Computed values

the reaction Mo(N(CH3)2)4* → Mo(CH3NCH2)(N(CH3)2)3* + H* on Si-terminated tetragonal MoSi2(112) precovered with 15.7 Si per nm² (supercell area of 1.65 nm²) was studied in optB88-vdW//rev-vdW-DF2 (remark: the same calculation in rev-vdW-DF2 missed its lab check on clean surfaces' barriers; the barrier may be too high, as the path starts above the reactants' lowest state; the layer rearranges into a lower form than its reference; the search may have missed a lower arrangement of the layer; the layer is metastable; the clean surface's value is doubtful; it binds differently on the clean surface), where its transition-state destabilisation relative to the clean surface, both energies referenced to the gas (positive = less stable) equals -1.28 eV.